Pca2₁ HfO2 with 6.25% Ti on the cation sites, (111) film at -2% biaxial strain, one quasi-random Hf30Ti2O64 cell
functional: r2SCAN+rVV10
mean Z* of Ti: 5.16 e
mean Z* of Hf: 5.23 e
mean Z* of O: -2.61 e